Computed values

MACE-MPA-0 (machine-learned potential) gives rhombohedral Ti2Nb2CrN5 (R-3m, rhombohedral) (R-3m ordering, 43% unlike pairs) a volume of 9.9 Å³ per atom.